## La$_7$Zr (#225), lutetium incorporated on the lanthanum sublattice (next to 12 La), 1 in 28
DFT (PBEsol) results
remark: doubtful
ΔE$_{sub}$: 0.1 eV

## ordered Ga$_{0.875}$Al$_{0.125}$Sb (#8), cadmium incorporated on the gallium sublattice (site 5 of 7), 1 in 21
DFT (PBEsol) results
remark: doubtful
ΔE$_{sub}$: 0.5 eV

## tantalum disulfide (TaS$_2$), bismuth incorporated on the sulfur sublattice in a sheet, 1 in 24
DFT (PBEsol) results
remark: doubtful
ΔE$_{sub}$: 2.3 eV

## NiAs-type TiSe (P63/mmc), Y substituting for Ti, 1 in 18
GAM results
ΔE$_{sub}$: -0.4 eV